| formula | symmetry | system | theory | remark | result |
|---|---|---|---|---|---|
| a bilayer of H-MoSeTe (Se-Mo-Te from the bottom) sliding from AbA BaB to AbA CbC stacking | - | sites lettered from the bottom, anions in capitals | DFT-LDA | not checked against measurements | lattice constant (fixed at the monolayer value) 3.355 Å; change in the potential step ΔV = V(vacuum above) − V(vacuum below) -60.5 mV; switchable 2D polarisation (half the magnitude of the change in vertical dipole per unit area) 0.268 pC/m; energy barrier for sliding out of AbA BaB stacking 47.84 meV per unit cell; energy barrier per unit area for sliding out of AbA BaB stacking 4.908 meV/Å^2; barrier to interlayer slip out of AbA CbC stacking 2.39 meV per unit cell |
| adsorbed SiI₂OCH(CH₃)₂ on Si/Ti-terminated Ti₅Si₃(0001) | - | - | optB88-vdW//rev-vdW-DF2 | the same calculation in rev-vdW-DF2 missed its lab check; the program warned about an electronic state; some starts fell apart, so it may be short-lived | formation energy relative to CH₄(g), H₂O(g), SiH₄(g), HI(g) and H₂(g) -3.67 eV |
| surface step MoOCl₄* + H* → MoOCl₃* + HCl* on the Si-terminated (112) surface of tetragonal MoSi₂ with 7.3 pre-adsorbed H per nm² | - | in-plane cell area 1.24 nm² | harmonic transition-state theory on RPBE//rev-vdW-DF2 | the layer rearranges into a higher form than its reference, and a lower one may exist; the surface itself rearranges; the barrier may be too low, as DFT didn't follow the whole path; DFT didn't follow the whole path; may be too fast, as any rise to the separated fragments isn't counted; further bonds break past the saddle | lg(kf/s⁻¹) at 200 °C, site-normalised, unit coverages -8.8; lg(kf/s⁻¹) at 300 °C, site-normalised, unit coverages -5.0; lg(kf/s⁻¹) at 400 °C, site-normalised, unit coverages -2.3 |
| α-Al₂O₃ | - | (Y_Al–V_O) defect complex, charge +1, spin 1/2, about C1 symmetry, nucleus: Al with 5 O at 1.79 to 1.98 Å, 2.94 Å from the atom with the most spin | HSE06 hybrid DFT | - | quadrupole coupling constant CQ(²⁷Al) 4.39 MHz; η_EFG 0.61; net spin within the atom's Voronoi cell 0.136 electrons; net s-electron spin within the atom's projector augmented-wave sphere 0.006 electrons; atomic p spin population ρp (PAW sphere) 0.015 electrons; d contribution to the site's PAW-sphere spin magnetisation 0.010 electrons |
| 3C-SiC | - | (P_Si–V_Si) defect complex, 3C polytype, charge 0, spin 3/2, about Cs symmetry, nucleus: P with 4 C at 1.75 to 1.84 Å, part of the defect, 4.91 Å from the atom with the most spin | HSE06 hybrid DFT | - | net spin within the atom's Voronoi cell 0.008 electrons; net s-electron spin within the atom's projector augmented-wave sphere -0.002 electrons; atomic p spin population ρp (PAW sphere) -0.007 electrons; d contribution to the site's PAW-sphere spin magnetisation 0.013 electrons |
| cubic Y2O3 | Ia-3 | Ca on Y's site next to a vacancy of O, charge 0, spin 1/2, on the Y site with 6 O at a mean 2.28 Å, about C1 symmetry, nucleus: O with 4 Y at 2.26 to 2.33 Å, 2.3 Å from the atom with the most spin | DD-PBE0 on HSE06 geometries | - | isotropic part of the ¹⁷O hyperfine tensor -8.91 MHz; electron–nuclear dipolar coupling constant T for ¹⁷O (A∥ = A_iso + 2T) -1.91 MHz; oxygen-17 quadrupole coupling constant (QCC) -1.00 MHz; net spin within the atom's Voronoi cell 0.035 electrons |
| hydroxylated h-La₂O₃(0001) with 10.0 OH nm⁻² | - | surface O atom (bonded to H and 2 La, and to Ti of the adsorbate; 0.1 Å above the adsorbate-free surface's top heavy atom) beside the adsorbed product of the step O-H* + Ti(NMe2)4 → O-Ti(NMe2)3* + HNMe2, adsorption density 0.83 nm⁻² | r2SCAN ΔSCF on r2SCAN+rVV10 geometries | its lab check passed, but had no case like this; one of several forms of this termination; the surface is metastable, as it has a lower form; the substrate's O line converged slowly; the product may have lower forms | initial-state component of the O 1s binding energy shift with respect to the substrate line 1.33 eV |
| amorphous In-Zn oxide (In:Zn = 5:1) | - | In atom (with a share of the trapped electrons; neighbours O at 2.16, 2.26, 2.26 and 2.37 Å; H at 2.21 Å; nearest metal In at 2.77 Å; 1.86 Å from the defect) at an O vacancy holding one H (charge -1; as H on metal; the missing O was bonded to 4 In; nearest metals In at 1.9 Å, In at 2.0 Å, In at 2.3 Å, In at 2.9 Å and Zn at 3.7 Å) | HSE06 ΔSCF on r2SCAN geometries | not checked against measurements; a learned potential made the glass; it may ionize in a larger cell; metals trap two of the electrons, and in HSE06 such forms are almost never as stable as charge +1; without the cell's charged background, about 0.2 eV higher per unit of positive charge | In 3d core-level binding energy shift relative to the In average in the defect-free film -0.26 eV |
| a-InZnO (In:Zn = 1:5) | - | O atom (bonded to 4 Zn at 1.96 to 2.12 Å), quenched structure 6, no defects | r2SCAN meta-GGA | such values missed their lab check; a learned potential made the glass | ¹⁷O quadrupole coupling C_Q (eQV_zz/h) 3.69 MHz; quadrupolar asymmetry 0.30 |
| amorphous InGaZnO4 with 6.9 OH per nm² | - | Sn atom (in C4H13N2OSn; bonded to O and 2 N, and to 3 O of the surface) of the adsorbed product of the step O-Sn(NMe2)3* + H2O → O-Sn(NMe2)2(OH)* + HNMe2 (earlier: Sn(NMe2)4 binds at O-H and loses NMe2 as HNMe2), coverage 0.86 per nm² | PBEsol ΔSCF on r2SCAN+rVV10 geometries | its lab check passed, but had no case like this; one small patch, and a learned potential made the glass; the surface is metastable, as it has a lower form; its calibration, in a metal, may not carry over; the product may have lower forms | EB(Sn 3d5/2) (adsorbate-free surface E_vac = 0, calibrated to one experimental line) 490.59 eV |
| bare TiN(100) | - | reaction MgCp2 → Mg(C5H5)* + C5H5* (dissociative adsorption), 1.16 nm² cell | r2SCAN+rVV10 | this method missed its lab check on barriers; a higher saddle may lie on the way; a lower path may exist; a structure isn't fully relaxed; the saddle covers only a later part of the step; the saddle may be that of another motion | reaction barrier referenced to the starting point of the path 0.58 eV; apparent activation energy (TS relative to the separated reactants) -0.49 eV; overall activation energy, largest rise from any state to a later one 0.58 eV |
| a-InGaO (In:Ga = 1:1) | - | O atom (bonded to 1 In and 2 Ga; to 2 In and 2 Ga without the defect; 2.55 Å from the defect) at an O vacancy holding one H (charge +1; as H on metal; the missing O was bonded to 3 In and 1 Ga; nearest metals In at 2.0 Å, In at 2.1 Å, Ga at 2.4 Å, In at 2.6 Å and In at 3.8 Å) | LAK on r2SCAN geometries | such values missed their lab check; a learned potential made the glass | ¹⁷O quadrupole coupling C_Q (eQV_zz/h) -3.44 MHz |
| Nb₄N₃ | I4/mmm, No. 139 | vacancy-mediated migration of iridium, occupying the Nb lattice site, associated with a missing Nb atom | PBEsol on r2SCAN geometries | the same calculation in r2SCAN missed its lab check | activation energy for diffusion with a frozen-in vacancy concentration 3.07 eV |
| Al(C₂H₅)(CH₃)* → Al(C₂H₅)* + CH₃* step on Al-terminated D0₂₃ ZrAl₃(110) | - | - | r2SCAN+rVV10//rev-vdW-DF2 | this method puts whole depositions too far uphill | reaction energy relative to isolated adsorbed species, without coadsorbate interactions -0.23 eV |
| antipolar orthorhombic (Pbca) ZrO2 with Se on 6.25% of the anion sites | - | fully relaxed Zr₃₂O₆₀Se₄ supercell | HSE06 on r2SCAN+rVV10 geometries | not checked against measurements | theoretical E_gap (counting any defect levels) 3.0 eV |
| Pt(CH₂CHCH₂)₂* dissociation to Pt(CH₂CHCH₂)(CH₂CCH₂)* + H* at the (111) surface of platinum | - | - | optB88-vdW//rev-vdW-DF2 | the same calculation in rev-vdW-DF2 missed its lab check | activation energy (Ea) relative to the adsorbed reactant state 0.84 eV; transition-state energy relative to the gas-phase reactant -2.45 eV |
| ferroelectric LiTaO₃ | - | Rh_Li | r2SCAN with HSE06 band edges | a further charge may be stable | lower limit of the stable charge states -2 e |
| individual Cl atom on an uncovered RuO₂(110) substrate | - | - | RPBE | the same calculation in r2SCAN+rVV10 missed its lab check on barriers; the slab's magnetism may be an artefact | Ea for hopping along the fast-diffusion direction 0.564 eV |
| a-InZnO (In:Zn = 1:2) | - | Zn atom (bonded to 4 O; 3.88 Å from the defect) at an O vacancy (charge 0; the missing O was bonded to 2 In and 2 Zn; nearest metals Zn at 2.1 Å, Zn at 2.2 Å, In at 2.3 Å, In at 2.6 Å and Zn at 3.3 Å) | HSE06 on r2SCAN geometries | such values missed their lab check; a learned potential made the glass; the sign means little, as η is near 1 | zinc-67 quadrupolar coupling C_Q -8.7 MHz |
| aniline adsorbed on GaAs(110), with one OH on each top Ga and one H on each top As | - | coverage 0.74 per nm², intact | r2SCAN+rVV10 | not checked against measurements; the clean slab may have lower forms; a bond of the surface opens | binding energy to the surface (negative if bound) -0.80 eV |
| bixbyite In₂O₃ | - | Ag_In, global-minimum configuration found for each charge state | HSE06 hybrid DFT | not checked against measurements | relaxation volume (charge state +1, electron reservoir at the VBM) -2.2 Å³; relaxation volume (charge state +1, electron reservoir at the CBM) 3.7 Å³ |
| a-InGaZnO (In:Ga:Zn = 2:3:1) | - | O atom (neighbours Ga at 1.87 Å (which has 4 O), Ga at 1.87 Å (4 O), Ga at 1.92 Å (4 O)), quenched structure 8, no defects | r2SCAN meta-GGA | not checked against measurements; a learned potential made the glass | initial-state ΔBE(O 1s) vs. the O mean in the defect-free film 0.55 eV |
| a-InZnO (In:Zn = 1:3) | - | O atom (bonded to 1 In and 2 Zn; 2.84 Å from the defect) at interstitial H (charge -1; as H on metal; nearest metals Zn at 1.6 Å, Zn at 2.4 Å, Zn at 2.4 Å, Zn at 2.7 Å and Zn at 3.2 Å) | LAK on r2SCAN geometries | such values missed their lab check; a learned potential made the glass; usually not the lowest form at this charge; includes a lasting rearrangement of the glass | ¹⁷O quadrupole coupling C_Q (eQV_zz/h) 4.05 MHz |
| the reaction Ru(Me-amd)(CO)* → Ru(CO)* + Me-amd* on Ru(10-15) precovered with 11.8 O per nm² | - | 1.35 nm² cell, Me-amd: N,N'-dimethylacetamidinate | optB88-vdW//rev-vdW-DF2 | the same calculation in rev-vdW-DF2 missed its lab check on clean surfaces' barriers; the layer rearranges into a higher form than its reference, and a lower one may exist; the saddle has no imaginary mode on a rigid slab; the search may have missed a lower arrangement of the layer; DFT didn't follow the whole path | Ea of the reverse step, with the products adsorbed apart as the reference 2.66 eV |
| polar orthorhombic (Pca21) ZrO₂ with Sr on 6.25% of the cation sites and compensating vacancies on 3.12% of the O sites | - | (001) film, +2% biaxial strain, Zr₃₀Sr₂O₆₂ SQS cell, homogeneous polarization switching via Pbcm with O crossing the cation planes | DFT-LDA | the same calculation in r2SCAN+rVV10 missed its lab check; real films switch at far lower fields | homogeneous-switching coercive field from the path's steepest slope, forward 15.0 MV/cm; theoretical intrinsic coercivity from the steepest slope of the polarization-reversal path, backward 15.0 MV/cm |
| wurtzite BeO | P63mc | Gd on Be's site | r2SCAN meta-GGA | - | Gd–O nearest-neighbour bond length for charge +1 2.06 Å; Gd off-site displacement, q = +1 0.02 Å; Gd–O nearest-neighbour bond length for charge 0 2.10 Å; Gd off-site displacement, q = 0 0.12 Å; Gd–O nearest-neighbour bond length for charge -1 2.07 Å; Gd off-site displacement, q = -1 0.28 Å |
| gas-phase dissociation SeMe(OSiMe3) → SeMe + OSiMe3 | - | - | CCSD(T)//ωB97X-D3(BJ) | not checked against measurements | dissociation energy at 0 K 2.89 eV |
| PtAl₂ | Fm3̄m, No. 225 | Bi_Pt | r2SCAN meta-GGA | - | QTAIM atomic charge q(Bi) -1.99 e; Bi magnetic moment 0 μ_B; defect relaxation volume 18.3 Å³; closest Bi-Al contact 2.85 Å |
| a-InZnO (In:Zn = 1:1) | - | Zn atom (bonded to 4 O; 3.99 Å from the defect) at interstitial H (charge -1; as a hydroxyl; nearest metals Zn at 2.4 Å, Zn at 2.5 Å, Zn at 2.6 Å, Zn at 2.8 Å and In at 3.3 Å) | r2SCAN meta-GGA | not checked against measurements; a learned potential made the glass; it may ionize in a larger cell; metals trap two of the electrons, and in HSE06 such forms are almost never as stable as charge +1; without the cell's charged background, about 0.2 eV higher per unit of positive charge; with the core hole its sign may differ | initial-state ΔBE(Zn 1s) vs. the Zn mean in the defect-free film 0.30 eV; defect-induced initial-state shift in the Zn 1s binding energy of the same atom 0.12 eV |
| (0001) surface of β-Si₃N₄ with 6.0 NH₂ nm⁻² and 6.0 NH nm⁻² | - | etch step (*N)2(*NH)Si(NH2) + HCl(g) → (*N)2(*NH)SiCl + NH3(g) (HCl replacing NH2), surface area of 1.50 nm² per cell | HSE06-D3(BJ)//r2SCAN+rVV10 | r2SCAN+rVV10 missed its lab check on barriers; a higher saddle may lie on the way; the saddle covers only a later part of the step; the saddle covers only part of the step | ETS − E_products(ads) 1.59 eV |
| B occupying a lattice site of Si with additional H near the interface between a film of HfO₂ and its Si(001) substrate | - | 0.0 Å from the upper (001) face of Si, interface 1, into amorphous HfO₂ | HSE06 hybrid DFT | one site in one model; the passivant doesn't stay bonded at the defect; includes a wider rearrangement of the stack; this method missed its lab check | (+2/0) charge transition level above the Si VBM 0.63 eV |
| gas-phase dissociation Pt(CO)3(CNMe)⁻ (in loosely held pieces) → Pt(CO)3⁻ + CNMe | - | CNMe: methyl isocyanide | ωB97M-V//ωB97X-D3(BJ) | not checked against measurements | dissociation energy D_0 0.43 eV |